Simulation summary

Crystal, Symmetry, Method, Remark, Formation enthalpy [eV atom⁻¹], measured
Ca3MgF8, Cmmm, AM05, -, -3.88, -
zinc-blende TaC, -, MACE-MPA-0 (machine-learned potential), -, -0.09, TaC (Fm-3m): formation enthalpy = -143.6 kJ/mol (298 K)
Tl2Ga2Se3Te, P3m1, MACE-MPA-0 (machine-learned potential), doubtful: it includes the strain energy of another functional's geometry, -0.29, -
AgCu2, P-3m1, PET-OMAD-S (machine-learned potential), -, 0.11, -
SrZnTaO4, I4mm, revPBE, -, -2.26, -
Cd2SSe, P4/mmm, rev-vdW-DF2, -, -0.54, -
AlB2N3, Cm, vdW-DF-cx, -, -1.15, -
Zr3S4Se2, P-3m1, optB88-vdW, -, -1.68, -